Calculated properties

1. bare monoclinic HfO2(-111), surface Hf atom (bonded to 6 O, and to F of the adsorbate; 1.3 Å below the adsorbate-free surface's top heavy atom) beside reacted CF2 (split into CF (on Hf and O) and F (on Hf)), coverage 0.76 per nm²: r2SCAN ΔSCF on r2SCAN+rVV10 geometries (remark: its lab check passed, but had no case like this; its calibration, in a metal, may not carry over; other products may be lower; less sure for a transition metal in a compound) core-level Hf 4f7/2 binding energy (from the vacuum level of the adsorbate-free surface, calibrated to one measured line) 21.45 eV